DFT results

Ti2Pt2InAl [P-6m2]
functional: r²SCAN
C$_{11}$: 283 GPa
C$_{12}$: 161 GPa
C$_{13}$: 92.4 GPa
C$_{33}$: 212 GPa
C$_{44}$: 34.4 GPa

CeAuSn [P6$_3$mc]
functional: r²SCAN
mean Bader atomic volume of cerium: 21.9 Å^3
mean Bader atomic volume of gold: 27.9 Å^3
mean Bader atomic volume of tin: 26.4 Å^3

ScCu$_4$ [I4/m]
functional: r²SCAN
ΔE$_f$: -0.17 eV atom⁻¹

Ca4Al3Sn [Pmm2]
functional: r²SCAN
resistivity–mean free path product along the worst axis: 56.8 ×10⁻¹⁶ Ω m²

Fe$_5$Si$_3$O$_{12}$ [Cc]
functional: r2SCAN+U
C$_{44}$: 77.0 GPa
C$_{55}$: 62.1 GPa
C$_{66}$: 61.4 GPa
C$_{15}$: 1.2 GPa
C$_{25}$: 1.0 GPa
C$_{35}$: 2.0 GPa

Ca$_2$NiAsN [P4/mmm]
functional: r²SCAN
Re ε$_r$ at 633 nm wavelength: 2.2
imaginary part of the dielectric function at 633 nm: 2.8

V$_6$AlAs [Pm$\bar{3}$]
functional: r²SCAN
logarithmic volume derivative of the magnetic moment: -0.34
K: 187 GPa

TaMoN [P4/nmm]
functional: r²SCAN
resistivity–mean free path product along the worst axis: 80.9 ×10⁻¹⁶ Ω m²

Mn$_2$FeC [P2$_1$/c]
functional: r²SCAN
volume per atom: 10.3 Å3/atom

CuGaI$_4$ [I$\bar{4}$]
functional: r2SCAN+rVV10
bulk elastic modulus: 15 GPa

C$_{15}$H$_{15}$FN$_2$O$_2$ [P$\bar{1}$]
functional: r2SCAN+rVV10
splitting of the top two valence bands: 0.00 eV

Fe$_4$Rh$_5$Pd$_2$ [C2/m]
functional: r²SCAN
average partial charge on iron by Bader partitioning: 0.69 e
average partial charge on rhodium by Bader partitioning: -0.40 e
average partial charge on palladium by Bader partitioning: -0.38 e

TlAs$_4$F$_{13}$ [I$\bar{4}$]
functional: r²SCAN
electron occupation of the 4p subshell per arsenic atom: 1.3
arsenic 4p band centre (filled states only, valence band top at zero): -3.71 eV
electron occupation of the 2p subshell per fluorine atom: 5.5
fluorine 2p band centre (filled states only, valence band top at zero): -3.20 eV

Na2LiUO4 [I4/mmm]
functional: r2SCAN+U
density-of-states mass of conduction electrons: 8.8 m0
effective density of states for electrons at T = 300 K: 6.5e+20 cm^-3
energy separation to the next conduction band of the same spin: 0.00 eV
m$_h$* (DOS): 44 m0
effective density of states for holes at T = 300 K: 7.2e+21 cm^-3
energy offset ΔE to the next same-spin valence band: 1.07 eV

Ba$_2$SrSnSe$_4$ [P2/m]
functional: r2SCAN+rVV10 shifted to the HSE06 gap
computed absorption threshold measured from the band-gap energy: 0.21 eV
optical absorption edge at 10 μm⁻¹ (direct transitions only): 3.07 eV
direct optical absorption coefficient α at λ = 589 nm: 0.00 per μm
photovoltaic efficiency limit of a 0.5 μm film from direct optical transitions: 10.5 %

Ca$_3$P$_{14}$ [P2$_1$/c]
functional: r²SCAN
bandgap pressure coefficient α$_P$: -59.5 meV/GPa
computed derivative of the band gap with respect to ln V: 1.57 eV
computed direct-gap volume deformation potential a$_V$: 3.27 eV
K: 26.3 GPa